First-principles data

FeLa4Zn3 (P4/mmm) was studied in DFT (r2SCAN), where its electrons per atom (filled shells, Zn 3d) equals 9.9 and its band centre from the Fermi level (filled shells, Zn 3d) equals -7.21 eV.
As2Ca2Ra (P-3m1) was studied in r²SCAN+rVV10, where its field gradient Vzz (Ra) equals -5.47 ×10²¹ V/m², its field gradient's asymmetry (Ra) equals 0.00, its field gradient Vzz (Ca) equals 1.18 ×10²¹ V/m², its field gradient's asymmetry (Ca) equals 0.00, its quadrupole coupling size (Ca) equals 1.17 MHz and its highest NQR line (Ca) equals 0.250 MHz.
Within DFT (r2SCAN), AgO8SrW2 (P-1) is found to have a field gradient Vzz (W) of -17.6 ×10²¹ V/m² and a field gradient's asymmetry (W) of 0.81.
Within DFT (r2SCAN), Y3RuSn3 (C2/m) is found to have an elastic constant (C44) of 52.3 GPa, an elastic constant (C55) of 32.1 GPa, an elastic constant (C66) of 32.5 GPa, an elastic constant (C15) of -1.3 GPa, an elastic constant (C25) of 2.1 GPa and an elastic constant (C35) of 5.5 GPa.